DFT results

Calculations on a surface W atom (bonded to 10 W, and to Ti of the adsorbate; level with the adsorbate-free surface's top heavy atom) beside the adsorbed product of the step TiCl4 → TiCl3* + Cl* on adsorbate-free W(110) (coverage 0.88 per nm²) with r²SCAN ΔSCF on r²SCAN+rVV10 geometries (remark: its lab check passed, but had no case like this; the product may have lower forms) yield an E<sub>B</sub>(W 4f7/2) (E<sub>F</sub> = 0, calibrated to one experimental line) of 30.92 eV, a XPS chemical shift of W 4f7/2 from the substrate component of -0.47 eV, an initial-state part of BE(W 4f7/2) − BE(substrate W 4f7/2) of -0.41 eV and a final-state contribution to the W 4f7/2 core-level shift relative to the substrate peak of -0.06 eV.